{"compound": "Y3Pd2Al7", "space_group": "#166", "method": "r2SCAN+D3(BJ)", "density of states within about 0.4 eV of the Fermi level [states/eV per atom]": 0.445}
{"compound": "ZrPd6Bi", "space_group": "P4/mmm", "system": "neutral Zr-on-Pd antisite (next to 8 Pd and 4 Zr), 32-atom cell", "method": "DFT-HSE06", "density of states within about 0.4 eV of the Fermi level [states/eV per atom]": 0.434}
{"compound": "Hf2FeIr2CoGa2", "space_group": "P-4m2", "system": "neutral Ga-on-Fe antisite, 32-atom cell", "method": "DFT-PBEsol", "remark": "doubtful", "density of states within about 0.4 eV of the Fermi level [states/eV per atom]": 0.411, "spin polarisation near the Fermi level [%]": -1.93, "net spin moment of the cell [μB]": 3.001, "largest spin moment on one atom [μB]": 1.027}
{"compound": "Ge5Se6", "space_group": "#12", "method": "DFT-HSE06", "density of states within about 0.4 eV of the Fermi level [states/eV per atom]": 0.339}